| formula | system | theory | remark | ΔG(lower → upper point) at T = 25 °C using the barrier-determining pair from ωB97M-V [kJ mol⁻¹] |
|---|---|---|---|---|
| the aqueous cleavage of the Ge-Si bond of GeH2(SiH3)-SiH3 (a cluster model of SiGe) by HF2⁻ | 3 further explicit waters, etchant at 1 mol/L, direct path with no adduct | B3LYP-D4/C-PCM | this method missed its lab check; ωB97M-V's barriers for Ge and SiGe are far above those from measured etch rates | 175.1 |
| Si-C bond breaking in the Si(OH)3-CH2SiH3 model cluster for SiC or SiCO (etchant: HF, solvent: water) | dissociative mechanism, 2 additional explicit waters, etchant concentration 1 mol/L | B3LYP-D4/C-PCM | this method missed its lab check | 161.8 |